reaction Ti(CH3)2Cp2* → Ti(cyclo[CCHCHCHCH])(CH3)2(Cp)* + H* on Si-terminated C54-TiSi2(111) precovered with 5.5 I per nm², 1.82 nm² cell / RPBE//rev-vdW-DF2 (remark: the surface itself rearranges; the layer rearranges into a higher form than its reference, and a lower one may exist; the reactant is unbound in this method, so this means little) / activation barrier from the adsorbed reactant 2.95 eV
wurtzite GaN (P63mc), As on N's site next to Be on Ga's site, charge -1 / r2SCAN (remark: such values missed their lab check, which had only other elements) / initial-state Ga 2p binding-energy shift from the perfect crystal (mean over 3 atoms 2.9 Å from the defect's centre) -0.38 eV / initial-state Ga 2p binding-energy shift from the perfect crystal (one atom 3.0 Å from the defect's centre) -0.29 eV / initial-state Ga 2p binding-energy shift from the perfect crystal (mean over 3 atoms 3.2 Å from the defect's centre) -0.37 eV / initial-state Ga 2p binding-energy shift from the perfect crystal (mean over 2 atoms 3.6 Å from the defect's centre) -0.46 eV / initial-state Ga 2p binding-energy shift from the perfect crystal (mean over 2 atoms 3.8 Å from the defect's centre) -0.48 eV
rutile germanium oxide (No. 136), La replacing Ge / HSE06 (remark: not checked against measurements) / zero phonon line (electron capture at charge 0) 3.01 eV / relaxation energy (electron capture at charge 0) 1.45 eV / mean phonon energy (electron capture at charge 0) 71 meV / lower bound on the Huang Rhys factor (electron capture at charge 0) 20.4 / classical barrier to nonradiative capture (electron capture at charge 0) 0.42 eV / emission peak if radiative (electron capture at charge 0) 1.56 eV
CHCCHCHCHC* dissociation into CHCCH* and CHCHC* on the N/Ti-terminated TiN(100) surface / rev-vdW-DF2 (remark: not checked against measurements) / reaction energy (each species adsorbed separately) 1.16 eV
fluorinated bixbyite In2O3(111), F areal density 3.4 × 10¹⁴ cm⁻², ligand transfer F* + SiHCl(CH3)2 → H* + SiFCl(CH3)2, which hands H to a top In atom (originally bonded to 3 O and 3 F), 1.78 nm² cell / RPBE//r²SCAN+rVV10 (remark: r2SCAN+rVV10 missed its lab check on barriers; the reagent may bind far more strongly at the surface's O) / activation barrier (from the adsorbed state) 1.08 eV / overall barrier (largest rise from any state to a later one, desorption included) 1.46 eV
amorphous HfO2 on amorphous Al2O3, Hf atom (bonded to 6 O at 2.02 to 2.41 Å; 2.2 Å from the defect's centre; 3.6 Å into the amorphous HfO2 from the interface) at an O vacancy (charge 0; 5.1 Å into the amorphous HfO2 from the interface) in a stack / r²SCAN ΔSCF on HSE06 geometries (remark: atoms' shifts narrowly missed their lab check; one small model of the interface; the frozen core made Hf's shifts 21% too large in test molecules) / core-level Hf 4f binding-energy shift (relative to the same atom without the defect) -0.45 eV
the reactant complex of the gas-phase oxidative addition RhCp + SiHCl3 → RhH(SiCl3)Cp, triplet / ωB97X-D3(BJ) / entropy at 298 K and 1 bar relative to the separated reactants -144.5 J/(mol K) / Rh-Cl distance (shorter additional bond between the two reactants) 2.57 Å / Rh-Cl Mayer bond order (shorter additional bond between the two reactants) 0.33 / Rh-Cl distance (longer additional bond between the two reactants) 2.58 Å / Rh-Cl Mayer bond order (longer additional bond between the two reactants) 0.33 / total Hirshfeld charge on the first reactant's atoms 0.08 e
diamond cubic elemental silicon, substitutional Nb impurity, with the pure elements as reservoirs / rev-vdW-DF2 with HSE06 band edges (remark: not checked against measurements) / most stable charge with Fermi level in mid gap 1 e
an adlayer of NH on Ir(100), 1.19 nm² cell / RPBE//rev-vdW-DF2 / mean formation energy per adsorbate (13.4 per nm², against NH3(g) and H2(g)) 0.97 eV
(V_O + H) complex near the interface of a Hf0.5Zr0.5O2/SiO2 stack on a Si(001) substrate, 0.1 Å into the amorphous SiO2 from interface 2, the first interface of SiO2 with Hf0.5Zr0.5O2 / HSE06 (remark: one site in one model) / net spin moment (charge state +1) 0.00 μB / length of the H atom's shortest bond, to Zr (charge state +1) 1.972 Å / intrinsic atomic orbital (IAO) charge of the H atom (charge state +1) -0.34 e
Pt atom occupying an Ni site in amorphous Ni60Nb40, mean over sites / PBEsol on r²SCAN geometries (remark: not checked against measurements; a learned potential made the glass; only 2 sites gave a value; sites were chosen for an easy hop of the host's atom) / binding energy to a neighbouring Ni vacancy (positive if they attract) 0.19 eV / barrier to hop into a neighbouring Ni vacancy 0.34 eV
tetragonal ordered In0.5Al0.5P (No. 115), B replacing P / r²SCAN with HSE06 band edges (remark: such peaks were too low in GaN) / emission peak if radiative (electron capture at charge -1) 0.91 eV
anatase titania, Cr replacing Ti, net spin 2 μB at charge +2 and 1 μB at charge +1 / r2SCAN (remark: the same atoms are lower as another defect; the spin is unsure; from an extrapolated curve; such values missed their lab check) / relaxation energy (charge +2, from the geometry of charge +1) 0.72 eV / Huang Rhys factor (charge +2, from the geometry of charge +1) 16
amorphous GaZnO_x (Ga/Zn = 1/5), Zn atom (bonded to 4 O; 3.88 Å from the defect) at an O vacancy holding one H (charge +1; as H on metal; the missing O was bonded to 1 Ga and 2 Zn; nearest metals Ga at 1.7 Å, Zn at 1.9 Å, Zn at 2.1 Å, Ga at 3.2 Å and Zn at 3.2 Å) / HSE06 on r²SCAN geometries (remark: such values missed their lab check; a learned potential made the glass; the sign means little, as η is near 1) / quadrupole coupling C_Q of ⁶⁷Zn 18.7 MHz
α-cristobalite SiO2(101) with 4.9 single silanols per nm², band of the antisymmetric Si-O stretch of O bonded to Mg and two Si (mixed with the bend of OH bonded to Si; 2 modes per cell) at the reacting site before the step Mg-O-H* + Hf(NMe2)4 → Mg-O-Hf(NMe2)3* + HNMe2 (earlier: MgCp2 binds at O-H and loses Cp as CpH, then H2O replaces the grafted group's Cp with OH, releasing CpH), 1.6 nm² cell / PBEsol (remark: not checked against measurements; other bonds also changed, which the equation doesn't show) / infrared intensity (per cell, field normal to the surface) 26 km/mol
aluminum at the Σ5 (210)[001] symmetric tilt grain boundary in bcc tungsten, one solute atom per 0.90 nm² / RPBE (remark: only its sign in r2SCAN was checked against measurements) / Rice-Wang change in the work of separation per solute atom (negative if embrittling) (solute at its most stable site on either fracture surface) -1.05 eV